## MgZnO2:Ce (Pmc2₁, No. 26) with Ce substituting for 3.12% of the Mg (6.6×10²⁰ cm⁻³), ordered alloy phase, periodic dopants in the neutral charge state, undoped r2SCAN lattice vectors, spin-orbit effects omitted
TASK on r2SCAN geometries results
remark: the same calculation in HSE06 missed its lab check
computed change in the band gap on doping (between the host-like band edges): -0.055 eV

## F-43m GaP host with tellurium incorporated at 3.12% of the phosphorus lattice positions (7.7×10²⁰ cm⁻³), neutral dopants in a periodic supercell, undoped r2SCAN lattice parameters, without SOC
LAK on r2SCAN geometries results
remark: the same calculation in HSE06 missed its lab check
computed change in the band gap on doping (between the host-like band edges): -0.038 eV

## rutile GeO2 (P42/mnm) with Ti on 4.17% of the Ge sites (1.5×10²¹ cm⁻³), periodic array of neutral dopants, at the undoped r2SCAN lattice, no spin-orbit coupling
LAK on r2SCAN geometries results
remark: the same calculation in HSE06 missed its lab check; other states lie between the host-like edges
computed change in the band gap on doping (between the host-like band edges): 0.200 eV

## R3m InGaZnO4 with 11.1% of the In atoms replaced by Sc (1.4×10²¹ cm⁻³), crystal with separate Ga and Zn layers, neutral dopants in a periodic supercell, undoped r2SCAN lattice parameters, without SOC
DFT-r2SCAN results
remark: the same calculation in HSE06 missed its lab check
computed change in the band gap on doping (between the host-like band edges): 0.128 eV

## Si-doped γ-InSe (space group R3m), 2% Si on the In sublattice, 3.4×10²⁰ cm⁻³, 3D bulk layered phase, charge-neutral ordered dopants, site bonded to 3 Se and 1 In, lower half of its layer along z, undoped r2SCAN+rVV10 cell, 3m dopant site, no spin-orbit
LAK on r2SCAN+rVV10 geometries results
remark: the same calculation in HSE06 missed its lab check; another form is close in energy, and other methods may prefer it
computed change in the band gap on doping (between the host-like band edges): -0.033 eV

## F-43m GaAs host with boron incorporated at 3.12% of the gallium lattice positions (6.9×10²⁰ cm⁻³), neutral dopants in a periodic supercell, undoped r2SCAN lattice parameters, without SOC
LAK on r2SCAN geometries results
remark: the same calculation in HSE06 missed its lab check
computed change in the band gap on doping (between the host-like band edges): -0.148 eV

## heavily Ge-doped diamond (Fd-3m, doping concentration 1.4 × 10²¹ cm⁻³, 0.781% of C lattice sites), neutral dopants in a periodic supercell, undoped r2SCAN lattice parameters, without SOC
DFT-r2SCAN results
remark: the same calculation in HSE06 missed its lab check
computed change in the band gap on doping (between the host-like band edges): -0.133 eV

## cubic BN (F-43m) with Si on 1.56% of the B sites (1.3×10²¹ cm⁻³), periodic array of neutral dopants, at the undoped r2SCAN lattice, no spin-orbit coupling
DFT-r2SCAN results
remark: the same calculation in HSE06 missed its lab check
computed change in the band gap on doping (between the host-like band edges): -0.123 eV

## Si3Ge (P-4m2) doped with titanium to 7.5×10²⁰ cm⁻³ (6.25% of the germanium sites), ordered alloy phase, periodic dopants in the neutral charge state, undoped r2SCAN lattice vectors, spin-orbit effects omitted
HSE06 on r2SCAN geometries results
remark: this method missed its lab check
computed change in the band gap on doping (between the host-like band edges): 0.048 eV

## AlSb (F-43m) with C on 3.12% of the Al sites (5.4×10²⁰ cm⁻³), periodic array of neutral dopants, at the undoped r2SCAN+rVV10 lattice, no spin-orbit coupling
LAK on r2SCAN geometries results
remark: not checked against measurements
computed change in the band gap on doping (between the host-like band edges): -0.022 eV

## Mg-doped BAs (F-43m, 3.12% of B sites substituted, 1.1×10²¹ cm⁻³), neutral dopants in a periodic supercell, undoped r2SCAN lattice parameters, without SOC
TASK on r2SCAN geometries results
remark: the same calculation in HSE06 missed its lab check
computed change in the band gap on doping (between the host-like band edges): -0.164 eV

## GaAlAs2 (P-4m2) with Se on 1.56% of the As sites (3.4×10²⁰ cm⁻³), ordered alloy, periodic array of neutral dopants, at the undoped r2SCAN lattice, no spin-orbit coupling
TASK on r2SCAN geometries results
remark: the same calculation in HSE06 missed its lab check
computed change in the band gap on doping (between the host-like band edges): -0.018 eV